YCuZn(10-10) surface [P-62m], 12.2 Å film; HSE06; work function Φ: 3.15 eV
Sr2NiCu [R3m], (11-20) surface, 6.2 Å film; r2SCAN; work function Φ: 2.93 eV
MnFeNi2(11-20) surface [R3m], 4.9 Å film; HSE06 (remark: doubtful: the result may owe much to the strain of another method's geometry); work function Φ: 3.99 eV
LaAu2ZnAl(100) surface [I-4m2], 6.3 Å film; HSE06; work function Φ: 3.79 eV
Nb2CSe2 [R-3m], 2D sheet, 2 layers; LDA (remark: doubtful: the differences between the cells may be largely numerical noise or rounding); work function Φ: 5.30 eV
YMnFeSi2 [I-4m2], (100) surface, 3.8 Å film; mBEEF (remark: doubtful); work function Φ: 3.90 eV
hexagonal zinc thioindate [P6_3mc], 2D sheet, 1 layer; r2SCAN (remark: doubtful); work function Φ: 6.77 eV
Zr8Au(100) surface [I4/mmm], 4.8 Å film; LDA; work function Φ: 2.92 eV
Sc2SbS(10-10) surface [R-3m], 9.9 Å film; r2SCAN; work function Φ: 3.89 eV
Ir4CuAl5 [P4/mmm], (110) surface, 6.3 Å film; HSE06; work function Φ: 5.02 eV
NiTeS, neutral Ni vacancy in a sheet, 36-atom cell; PBEsol (remark: doubtful); work function Φ: 4.37 eV
RuTlOCl4, substitutional Te impurity at the Cl site in a sheet, 1 in 16; HSE06 (remark: doubtful); work function Φ: 6.77 eV
vanadium(IV) oxybromide [Immm], 2D sheet, 2 layers; LDA (remark: doubtful); work function Φ: 5.84 eV
SrAg4Ge2(100) surface [Cmmm], 11.0 Å film; HISS; work function Φ: 3.94 eV
Ca5Ag4Zn(101) surface [P4/mmm], 10.7 Å film; r2SCAN; work function Φ: 3.20 eV
PtPd3Ni4(100) surface [I4/mmm], 9.4 Å film; r²SCAN+rVV10; work function Φ: 4.98 eV